AlTa2C in P6_3/mmc, No. 194, interstitial Mg (Mg_i) diffusion | PBEsol on r2SCAN geometries (remark: not checked against measurements) | migration barrier (within the (001) plane): 0.43 eV | upper bound on the migration barrier (in all three dimensions): 8.77 eV | solution energy at the highest saddle (against bulk Mg): 3.41 eV
otherwise H-saturated Ge(001)(2×1), reaction C2H5* → H* + C2H4(g) (β-hydride elimination; the group's β H atom goes to the Ge atom that bore the alkyl) at the two atoms of one dimer (Ge-C2H5 and Ge-H), in-plane supercell area 2.56 nm² | RPBE//r2SCAN+rVV10 (remark: not checked against measurements; other bonds change too) | reaction energy (to the separated products): 1.94 eV | reaction energy (to the adsorbed products, before desorption): 2.11 eV | desorption energy of the gaseous product: -0.17 eV
Si3H8* dissociating into SiH3SiHSiH3* and H* on Ru/Si-terminated RuSi (CsCl type) (110) precovered with 3.1 PF3 per square nanometre, slab cell with a surface area of 0.97 nm² | harmonic transition-state theory on r2SCAN+rVV10//rev-vdW-DF2 (remark: the same calculation in rev-vdW-DF2 missed its lab check on clean surfaces' barriers) | log10 of the reaction probability per collision from the gas (300 °C, if the layer doesn't block it): 0.0
monoclinic ZrO2 in P21/c, interstitial O, net spin 0 μB at charge 0 and 1 μB at charge -1 | r2SCAN meta-GGA (remark: one charge is never the lowest (negative U); this method missed its lab check) | transition level above valence band (0/-1): 1.99 eV | transition level below conduction band (0/-1): 2.16 eV